Calculated properties

Calculations on Sc8AlInN10 (No. 83) with PBE (remark: doubtful: it includes the strain energy of another functional's geometry) yield a formation energy per atom of -1.78 eV atom⁻¹.
Calculations on a neutral vacant molybdenum site (Va_Mo) (site 1 of 2) in TiMo3S8 (No. 187) (relative to the pure elements, supercell of 36 atoms) with rev-vdW-DF2 yield a formation energy of 6.76 eV.
Calculations on the (001) surface plane of rocksalt BaSe (No. 225) (9.9 Å thick) with HSE06+D3(BJ) yield an ionization potential (IP) of 4.78 eV. In experiments on BaSe (cubic, Fm-3m), the ionisation energy is 4.7 eV (298 K, photoelectric threshold).
Calculations on Pb2ZrTiO6 (No. 107) with PBE+U yield an atomic volume of 13.9 Å³ per atom.
Calculations on germanium replacing antimony (Ge_Sb) in half-Heusler YPtSb (doped with 12.5% germanium) with r2SCAN yield a lattice constant a of 6.566 Å, a mean distance between the dopant and its 4 nearest neighbours of 2.804 Å and a relative change in volume per atom of -0.856 %.
With PBE+rVV10L, we obtain for a sheet of BiSbSeTe2 an electron affinity (EA) of 4.56 eV.
With PBE+D3(BJ), we obtain for cadmium replacing indium (Cd_In) (site 1 of 2) in γ-InSe (No. 160) (1 out of 14) a lattice constant a of 4.059 Å, a c lattice constant of 24.48 Å, a mean distance between the dopant and its 4 nearest neighbours of 2.691 Å and a relative change in volume per atom of -0.606 %.
Calculations on Hf3ZrN4 (Imm2) with r2SCAN+rVV10 yield an electronic density of states near the Fermi level (within about 0.4 eV) of 0.225 states/eV per atom.
With r2SCAN+rVV10, we obtain for a neutral molybdenum antisite on the tantalum site (Mo_Ta) in TaMoS3Se (No. 156) (relative to the pure elements, supercell of 24 atoms) (remark: doubtful: it includes the strain energy of another functional's geometry) a formation energy of 0.56 eV.
With PBE, we obtain for the (11-20) surface plane of CoNiSi4 (No. 166) (7.6 Å thick) a mean distance to the closest neighbouring atom of 2.321 Å, a slab thickness between the outermost nuclei of 5.846 Å and a closest atom–atom distance of 2.294 Å.
With PBE0@PBE, we obtain for the (001) surface plane of gamma-SnF2 (10.2 Å thick) an ionization potential (IP) of 6.60 eV.
With LDA, we obtain for the (110) surface plane of L10 NiFe (No. 123) (10.5 Å thick) an electronic density of states near the Fermi level (within about 0.2 eV) of 1.010 states/eV per atom and a highest spin moment of any atom of 2.819 μB.